Calculated properties

With r2SCAN+U, we obtain for F2Na9O20Si4U3 in P2/m, no. 10 a V/N of 13.4 Å³ per atom.